First-principles data

[r²SCAN] amorphous multicomponent oxide with In, Ga and Zn cations in a mole ratio of 1:3:2, Ga atom (bonded to 4 O; 3.41 Å from the defect) at an O vacancy (charge 0; the missing O was bonded to 2 Ga and 1 Zn; nearest metals Ga at 1.5 Å, Ga at 1.8 Å, Zn at 2.7 Å, Ga at 3.4 Å and Zn at 3.5 Å) (remark: not checked against measurements; a learned potential made the glass; with the core hole its sign may differ): initial-state chemical shift of the Ga 1s binding energy from its mean in the defect-free film = -0.02 eV, change in the atom's initial-state Ga 1s binding energy on introducing the defect = 0.07 eV
[PBE0-D3(BJ)//ωB97X-D3(BJ)] gas-phase dissociative ionization e⁻ + SbH2(NMe2) → SbH(NMe2) + H⁺ + 2 e⁻ (remark: not checked against measurements): minimum energy thermochemically required for the reaction at 0 K = 16.17 eV
[GGA-PBEsol] Mn impurity at the hcp Ru (10-12)[1-210] symmetric tilt GB, number of solute atoms per unit GB area = 1.46 nm⁻² (remark: the same calculation in r2SCAN missed its lab check): solute segregation energy from its most stable site in bulk Ru to the most favourable segregation site (negative for exothermic segregation) = -0.53 eV
[r²SCAN+rVV10] one H atom on a free-standing trigonal prismatic (1H) WS₂ monolayer with one top-plane S atom removed, translocation transition state: height above the sheet's mid-plane = -1.44 Å, H Bader charge = 0.02 e, magnetic moment in the PAW sphere of H = 0.00 μB, closest H···S contact distance between guest and sheet = 1.46 Å, closest H···W contact distance between guest and sheet = 1.93 Å, largest shift in position of a sheet atom = 0.19 Å